First-principles data

Crystal; System; Theory; Calculated band-gap energy [eV]
Ga₃InS₄; isolated sheet; HSE06@PBE; 3.16